Simulation summary

When electron carriers in tetragonal Mg4GeSi (P4/mmm) is calculated with r²SCAN + spin-orbit coupling (remark: The undoped crystal's own electrons and holes change the coefficient by 10 μV/K or more up to 10¹⁹ per cm³ at 600 K and up to 10¹⁹ at 900 K, and the second set's often at heavier doping and lower temperature too. Those values hang on the gap, and on giving electrons and holes the same relaxation time. r2SCAN usually makes a gap too narrow. HSE06 gives these bands a gap of 0.39 eV), the Seebeck coefficient (1e+18 cm⁻³ doping, 900 K) is -10 μV/K, the Seebeck coefficient (1e+19 cm⁻³ doping, 900 K) is -120 μV/K and the Seebeck coefficient (1e+20 cm⁻³ doping, 900 K) is -193 μV/K. We ran HSE06 + spin-orbit coupling on holes in monoclinic RbSb2 (C2/m) and found that its Seebeck coefficient (1e+18 cm⁻³ doping, 900 K) is 303 μV/K, its Seebeck coefficient (1e+19 cm⁻³ doping, 900 K) is 390 μV/K, its Seebeck coefficient (1e+20 cm⁻³ doping, 900 K) is 206 μV/K and its Seebeck coefficient (1e+21 cm⁻³ doping, 900 K) is 63 μV/K. When electron carriers in tetragonal CdIn2GeN4 (I-42m) is calculated with HSE06 + spin-orbit coupling, the Seebeck coefficient (1e+18 cm⁻³ doping, 900 K) is -367 μV/K, the Seebeck coefficient (1e+19 cm⁻³ doping, 900 K) is -184 μV/K and the Seebeck coefficient (1e+20 cm⁻³ doping, 900 K) is -64 μV/K. We ran HSE06 + spin-orbit coupling on holes in orthorhombic BaCl2·H2O (Pnma) and found that its Seebeck coefficient (1e+18 cm⁻³ doping, 900 K) is 774 μV/K, its Seebeck coefficient (1e+19 cm⁻³ doping, 900 K) is 575 μV/K, its Seebeck coefficient (1e+20 cm⁻³ doping, 900 K) is 378 μV/K and its Seebeck coefficient (1e+21 cm⁻³ doping, 900 K) is 191 μV/K. When holes in tetragonal Ga2S3 (digallium trisulfide) (I41md) is calculated with r²SCAN + spin-orbit coupling, the Seebeck coefficient (1e+18 cm⁻³ doping, 900 K) is 749 μV/K, the Seebeck coefficient (1e+19 cm⁻³ doping, 900 K) is 551 μV/K, the Seebeck coefficient (1e+20 cm⁻³ doping, 900 K) is 354 μV/K and the Seebeck coefficient (1e+21 cm⁻³ doping, 900 K) is 165 μV/K. We ran HSE06 + spin-orbit coupling on electrons in Ba2SrSeO6 (Fm-3m) and found that its Seebeck coefficient (1e+18 cm⁻³ doping, 900 K) is -581 μV/K, its Seebeck coefficient (1e+19 cm⁻³ doping, 900 K) is -386 μV/K, its Seebeck coefficient (1e+20 cm⁻³ doping, 900 K) is -213 μV/K and its Seebeck coefficient (1e+21 cm⁻³ doping, 900 K) is -111 μV/K. We ran r²SCAN + spin-orbit coupling on holes in monoclinic Al4SiO8 (C2/m) (remark: The holes are so heavy that they may hop rather than move in bands, which the calculation assumes) and found that its Seebeck coefficient (1e+18 cm⁻³ doping, 900 K) is 806 μV/K, its Seebeck coefficient (1e+19 cm⁻³ doping, 900 K) is 607 μV/K, its Seebeck coefficient (1e+20 cm⁻³ doping, 900 K) is 409 μV/K and its Seebeck coefficient (1e+21 cm⁻³ doping, 900 K) is 211 μV/K. We ran HSE06 + spin-orbit coupling on electrons in Cu2InAlSe3S (P1) and found that its Seebeck coefficient (1e+18 cm⁻³ doping, 900 K) is -407 μV/K, its Seebeck coefficient (1e+19 cm⁻³ doping, 900 K) is -218 μV/K and its Seebeck coefficient (1e+20 cm⁻³ doping, 900 K) is -81 μV/K.